## gaseous BH(NMe2)2, name: bis(dimethylamino)borane
binary-encounter-Bethe (BEB) theory on G0W0 levels//ωB97X-D3(BJ) results
remark: not checked against measurements
electron ionization (EI) cross-section peak energy: 74 eV

## reaction CHCHCCHCHCHCCH* + O* → CHCHCCHCHCHCC* + OH* on the Rh(100) surface
rev-vdW-DF2 results
remark: this method missed its lab check
ΔE‡ from the separately adsorbed reactants: 1.26 eV

## amorphous In-Zn-O with In:Zn = 1:3, O atom (bonded to 2 In and 2 Zn; to 3 In and 1 Zn without the defect; 2.17 Å from the defect) at an O vacancy with one H 3.4 Å away (charge -1; as H on metal; the missing O was bonded to 3 In and 1 Zn; the metals nearest to the vacant site are In at 1.7 Å, Zn at 2.0 Å, Zn at 2.2 Å, Zn at 2.7 Å and Zn at 3.0 Å)
LAK on r2SCAN geometries results
remark: such values missed their lab check; a learned potential made the glass; it may ionize in a larger cell; metals trap two of the electrons, and in HSE06 such forms are almost never as stable as charge +1
¹⁷O QCC (C_Q): 3.77 MHz

## A-lanthanum(III) oxide, Ti-for-La substitution, spin-polarized, total moment 0 μB at charge state -1 and 1 μB at charge state -2
HISS results
remark: the spin is unsure; a lower electronic state was found; the host also self-traps holes; such values missed their lab check
emission FWHM at 0 K for hole capture in charge state -2: 0.47 eV